Computed values

* trigonal ScTeI [P3m1, #156], isolated sheet, 4L: r2SCAN+D3(BJ) (remark: doubtful) ionization energy 3.63 eV
* orthorhombic Ag₃AsS₄(100) surface [Pmn2₁, #31], film thickness 15.5 Å: HSE06 ionization energy 6.39 eV
* rhombohedral Ga₅N₂As₂Sb(112̄0) surface [R3m, #160], film thickness 7.4 Å: WC ionization energy 4.85 eV
* hexagonal NaICl₂(101̄0) surface [P6₃/mmc, #194], film thickness 11.4 Å: PBEsol ionization energy 6.00 eV
* CuBi3O6 [P2/m], (110) surface, 9.5 Å film: HSEsol ionization energy 6.07 eV
* monoclinic BiCuO₃(001) surface [P2₁/c, #14], film thickness 8.4 Å: HISS ionization energy 6.83 eV
* trigonal ZrLi₂F₆(112̄0) surface, film thickness 5.0 Å: HISS ionization energy 11.16 eV
* trigonal Sr₃P₂(101̄0) surface [P3̄m1, #164], film thickness 8.8 Å: HISS+SOC ionization energy 3.79 eV